First-principles data

hexagonal carborundum (P6_3mc), P substituting for C at the (0001) single Shockley-type stacking fault, (4,2) in Zhdanov notation,, 6H polytype, Zhdanov numbers counted towards the Si face, charge +1; PBEsol on r²SCAN geometries (remark: not checked against measurements); dopant segregation energy at the site closest to the fault plane, taken from the side of the polar fault with the lower dopant energy, negative values meaning segregation is favored: 0.077 eV; dopant segregation energy at the most favorable site near the fault, taken from the side of the polar fault with the lower dopant energy, negative values meaning segregation is favored: -0.029 eV
cubic molybdenum (Im-3m), arsenic on the molybdenum sublattice at the γus configuration for (110) slip by 1/2[1-11]; r²SCAN (remark: not checked against measurements; the reference site may not be converged); segregation energy at the site closest to the fault plane (negative = bound): -0.948 eV; change in fault energy per 1% of sites, estimated for a dilute random solid solution: -41.9 mJ/m²
cubic elemental silicon (Fd-3m), indium at a substitutional silicon site at the extrinsic stacking fault on the (111) plane, charge -1; HSE06 on r²SCAN geometries (VASP) (remark: not checked against measurements); segregation energy at the site closest to the fault plane (negative = bound): -0.028 eV; minimum segregation energy among sites near the fault, negative if attractive: -0.069 eV
cubic platinum (Fm-3m), rhodium on the platinum sublattice at the γus configuration for (111) slip by 1/6[11-2]; PBEsol on r²SCAN geometries (remark: not checked against measurements); segregation energy at the site closest to the fault plane (negative = bound): 0.027 eV; minimum segregation energy among sites near the fault, negative if attractive: -0.018 eV